Computed values

Calculations on the NiSi3P4 (001) surface (I-42m, no. 121) (terminated by 2 P over 2 Si, from the bulk band edges) with HSE06 yield an electron affinity (EA) of 4.47 eV.
With r2SCAN, we obtain for the (10-10) surface of YScO3 (P63cm) (ending in O over YScO, O and YScO3) a specific surface energy of 1.35 J m-2.
Calculations on the LaSbTe (100) surface (P4/nmm, no. 129) (terminated by a half-occupied layer of LaSbTe over LaSbTe) with r2SCAN+rVV10 yield an outward relaxation of surface La atoms relative to the slab center of -0.29 Å, an outward relaxation of surface Sb atoms relative to the slab center of -0.27 Å and an outward relaxation of surface Te atoms relative to the slab center of 0.15 Å.
Calculations on a substitutionally disordered alloy of Ni0.5Rh1.5Ge (Pnma, no. 62) with r2SCAN yield a mixing energy per atom (ΔE_mix) of 0.6 meV per atom, an interaction parameter Ω of 0.004 eV per shared site, a D_calc of 10.58 g/cc and an excess volume relative to Vegard's law of 0.9 %.
Calculations on a V_Mg center in olivine-type Mg2SnS4 (4c site (0.23, 0.25, 0.5), most favorable growth conditions for this defect) with r2SCAN with HSE06 band edges (remark: further charges may be stable) yield an E_form at the VBM (q = +4) of 0.01 eV, an E_form at the VBM (q = +3) of 0.29 eV, an E_form at the VBM (q = +2) of 0.53 eV, an E_form at the VBM (q = 0) of 2.19 eV and an E_form at the VBM (q = -2) of 4.85 eV.
Calculations on Hf on Ca's site in Ca2HfO4 (Pbam) (in the growth that favours it most) with r2SCAN with HSE06 band edges (remark: further charges may be stable) yield an E_form at the VBM (q = +2) of -7.78 eV.
Calculations on Al at infinite dilution in antiperovskite Ba3SnO with r2SCAN+rVV10 (remark: it replaces Sn; with a chemical potential of -2.71 eV for the replaced atom) yield a solution energy E_sol (elemental solute reference) of -0.40 eV.
Calculations on a S_Cd center in HgCd3S4 (P-43m, no. 215) with r2SCAN+rVV10 with HSE06 band edges (remark: further charges may be stable) yield a (+2/+1) defect level above the top of the valence band of 0.19 eV, a (+2/+1) defect level below the bottom of the conduction band of 1.47 eV, a (+1/0) defect level above the top of the valence band of 0.78 eV, a (+1/0) defect level below the bottom of the conduction band of 0.88 eV, a (0/-2) defect level above the top of the valence band of 1.50 eV and a (0/-2) defect level below the bottom of the conduction band of 0.17 eV.
With r2SCAN, we obtain for the TiW (111) surface (Fd-3m, no. 227) (terminated by Ti over W) an outward relaxation of surface Ti atoms relative to the slab center of -0.11 Å.
With r2SCAN, we obtain for the CaIr2P2 (10-10) surface (P3221, no. 154) (terminated by a half-occupied layer of P over Ca, from the bulk band edges) an IP of 3.63 eV.
With HSE06, we obtain for a C_O center in tetragonal rutile tin dioxide (remark: C_O(+4) may not be converged; the host may rearrange around C_O(+4)) a total magnetization for charge state q = +4 of 0 μB.
Calculations on a Be_i center in ZnBe3Te4 (P-43m, no. 215) with r2SCAN with HSE06 band edges (remark: further charges may be stable) yield a number of unpaired electrons (q = +2) of 0.00, a number of unpaired electrons (q = +1) of 1 and a number of unpaired electrons (q = 0) of 0.00.